{"compound": "rutile (TiO2)", "system": "Ni dopant on a Ti site, charge +2, spin 1, about Cs symmetry, nucleus: Ti with 6 O at 1.81 to 2.20 Å, 2.2 Å from the atom with the most spin", "method": "r2SCAN on HSE06 geometries", "remark": "not checked against measurements; a lower, rearranged state exists; the ground state is unsure; the sign means little, as η is near 1", "nuclear quadrupole coupling constant CQ of ⁴⁷Ti [MHz]": -27.3}